With r²SCAN, we obtain for Li₂PPt₃ (space group P4₃32) an enthalpy of formation of -0.76 eV per atom. With HSE06+D3, we obtain for AsSeSi (space group Pnna) an enthalpy of formation of -0.29 eV per atom. With r2SCAN+rVV10, we obtain for Al₂Ir₄Nb₃Sb₃ (space group P-43m) an enthalpy of formation of -0.68 eV per atom. With r²SCAN, we obtain for LiMo₄Na₃Se₈W₂ (space group P-1) an enthalpy of formation of -0.81 eV per atom. Calculations on Be₃PdRh₃ (space group I4mm) with r²SCAN yield an enthalpy of formation of -0.53 eV per atom. With r²SCAN, we obtain for As₆Sn₅ (space group P-3m1) an enthalpy of formation of 0.06 eV per atom. With r2SCAN+rVV10, we obtain for Cd₁₄GeTe₁₆ (space group I-42m) an enthalpy of formation of -0.46 eV per atom. With r2SCAN+rVV10, we obtain for RbVN2 (space group I-42d) an enthalpy of formation of -0.99 eV per atom. Calculations on HgV₂O₆ (mercury(II) metavanadate) (space group C2/m) with r2SCAN+rVV10 yield an enthalpy of formation of -2.11 eV per atom. Calculations on Tl4BeAl4Si2S13 (space group I-4c2) with r²SCAN yield an enthalpy of formation of -0.98 eV per atom. With PBEsol, we obtain for Cu₄₉Ge₆Ni₂ (space group Cm) an enthalpy of formation of 0.00 eV per atom. Calculations on FeS₃₅W₁₈ (space group P3m1) with r2SCAN+rVV10 yield an enthalpy of formation of -0.84 eV per atom. Calculations on Au₃Pt₁₀Zn₃ (space group P4/mmm) with r²SCAN yield an enthalpy of formation of -0.26 eV per atom. Calculations on F₁₆SeW₃ (space group P-1) with r2SCAN+rVV10 yield an enthalpy of formation of -2.73 eV per atom. With r²SCAN, we obtain for Ba6Ag5Te9 (space group Cm) an enthalpy of formation of -1.27 eV per atom. With PBEsol, we obtain for MgPt2Al2 (space group I4/mmm) an enthalpy of formation of -0.85 eV per atom. With r2SCAN+rVV10, we obtain for Ac₂BaGeSe₂ (space group P6₃/mmc) an enthalpy of formation of -1.77 eV per atom. Calculations on AgBCu₅Ge₅O₁₈ (space group P1) with r2SCAN+U yield an enthalpy of formation of -1.39 eV per atom. Calculations on ZnO (space group F-43m) with r2SCAN+rVV10 yield an enthalpy of formation of -1.66 eV per atom. In experiments on ZnO (wurtzite, P63mc), the formation enthalpy is -83.17 kcal/mol. With r²SCAN, we obtain for CaLaRuSn (space group Pnma) an enthalpy of formation of -0.46 eV per atom. With r²SCAN, we obtain for IrSiTi₆ (space group Pm-3) an enthalpy of formation of -0.53 eV per atom. Calculations on Ni₃Pt₉ScTi₃ (space group P4/mmm) with r²SCAN yield an enthalpy of formation of -0.89 eV per atom. With r2SCAN+rVV10, we obtain for HfPd2 (space group P6222) an enthalpy of formation of -0.78 eV per atom. With r2SCANh, we obtain for FO₂₆Ta₉Y₃ (space group P2₁/m) an enthalpy of formation of -3.32 eV per atom. With r2SCAN+rVV10, we obtain for Cl₆Mg₂Ru (space group C2/m) an enthalpy of formation of -1.69 eV per atom. Calculations on As₄Ga₂SnZn (space group I-42m) with r2SCAN+rVV10 yield an enthalpy of formation of -0.34 eV per atom. With r²SCAN, we obtain for ZnIn2TiO6 (space group Pmmn) an enthalpy of formation of -2.24 eV per atom. Calculations on Ca₆Nb₁₆O₃₂RbTl (space group P1) with PBEsol yield an enthalpy of formation of -2.68 eV per atom. Calculations on Co3Si (space group Cmmm) with r²SCAN yield an enthalpy of formation of -0.22 eV per atom. With r²SCAN, we obtain for Mg₄S₃Te (space group Pmn2₁) an enthalpy of formation of -1.48 eV per atom. Calculations on FeMg₇O₁₆Si₄ (space group P-1) with r2SCAN+U yield an enthalpy of formation of -3.04 eV per atom. Calculations on Fe₁₆Ge₇NaO₃₂ (space group R3m) with r2SCAN+U yield an enthalpy of formation of -1.70 eV per atom.